## [Cu(C10H8N2)(H2O)2]+ in water, distorted tetrahedral, singlet, ligand bound by 2 ring N; ligand, in any protonation state: 2,2′-bipyridine
ωB97M-V/SMD//B3LYP-D4 with no outer waters results
Cu-N(ring) bond order (Wiberg): 0.15
minimum Cu–water Wiberg bond order: 0.10
largest Cu–O(water) Wiberg bond index: 0.11